Simulation summary

[SevenNet-l3i5 (machine-learned potential)] AlTiO₃ (No. 161): formation energy from the elements = -2.86 eV atom⁻¹
[DFT-PBE] NbSiC₂ (No. 156): formation energy from the elements = 0.11 eV atom⁻¹
[SevenNet-l3i5 (machine-learned potential)] ZrHf₂GeO₈ (No. 115): formation energy from the elements = -2.85 eV atom⁻¹
[PET-OMat-S (machine-learned potential)] Sc₄ZnMgSe₈ (No. 216): formation energy from the elements = -1.49 eV atom⁻¹
[PET-OMat-S (machine-learned potential)] MnCoLi₆N₄ (No. 23): formation energy from the elements = -0.50 eV atom⁻¹
[DFT-PBE] tetragonal TiCaO₃ perovskite: formation energy from the elements = -3.15 eV atom⁻¹; vs expt.: TiCaO3 (Pnma): formation enthalpy -1660.6 kJ/mol (298 K)
[DFT-PBE] Zr₂LaNaO₆ (No. 44) (remark: doubtful: it includes the strain energy of another functional's geometry): formation energy from the elements = -3.19 eV atom⁻¹
[DFT-PBEsol] TlSbZr₂O₆ (No. 38): formation energy from the elements = -2.50 eV atom⁻¹
[MACE-MPA-0+D3(BJ) (machine-learned potential)] β-quartz GeO₂: formation energy from the elements = -1.75 eV atom⁻¹; vs expt.: GeO2 (amorphous): formation enthalpy -128.3 kcal/mol (298 K, glass)
[rSCAN] Sn₂CuAu₃ (No. 71) (remark: doubtful: it includes the strain energy of another functional's geometry): formation energy from the elements = -0.06 eV atom⁻¹
[PET-OMat-S (machine-learned potential)] Ti₆BC₃ (No. 38): formation energy from the elements = -0.54 eV atom⁻¹
[r²SCAN+rVV10] CuK₂Cl₄ (No. 123) (remark: not the ground state): formation energy from the elements = -1.65 eV atom⁻¹; vs expt.: CuK2Cl4 (phase not stated): formation enthalpy -1104 kJ/mol (single crystal, 298.15 K)
[PBE+D3(BJ)] ReSSe (No. 187): formation energy from the elements = -0.23 eV atom⁻¹
[DFT (LDA)] CuAu-ordered AlGaN₂ (No. 115) (remark: doubtful: it includes the strain energy of another functional's geometry): formation energy from the elements = -1.28 eV atom⁻¹
[PET-OMat-S (machine-learned potential)] InN (No. 216): formation energy from the elements = 0.04 eV atom⁻¹; vs expt.: InN (P63mc): formation enthalpy -4.2 kcal/mol (298 K)
[MACE-MPA-0 (machine-learned potential)] NiFeB₂ (No. 14): formation energy from the elements = -0.29 eV atom⁻¹
[rev-vdW-DF2] TiZrTe₄ (No. 164): formation energy from the elements = -0.80 eV atom⁻¹
[PET-MAD-S 1.6 (machine-learned potential)] KBr₂Cl (No. 123): formation energy from the elements = -1.20 eV atom⁻¹
[MACE-MPA-0 (machine-learned potential)] TiSi₃C₄ (No. 156): formation energy from the elements = -0.18 eV atom⁻¹
[DFT-PBE] MoW₃O₁₂ (No. 107) (remark: doubtful: it includes the strain energy of another functional's geometry): formation energy from the elements = -2.09 eV atom⁻¹
[DFT (r2SCAN)] Al4PSb3 (Pmm2): formation energy from the elements = -0.33 eV atom⁻¹
[MACE-MPA-0 (machine-learned potential)] Zn₃CdS₄ (No. 156): formation energy from the elements = -0.75 eV atom⁻¹
[DFT-PBE] GaLaSrO₄ (No. 107): formation energy from the elements = -2.72 eV atom⁻¹
[PET-OMAD-S (machine-learned potential)] Nb₄CN₃ (No. 166): formation energy from the elements = -1.08 eV atom⁻¹